At the r2SCAN+rVV10 level, C₁₁H₁₁N₃O₆S (Cc) shows an electron effective mass along an axis tilted 18 degrees from [101] of 11 mₑ, a me* along b of 14 mₑ and an electron effective mass along an axis tilted 6 degrees from [101̄] of 26 mₑ.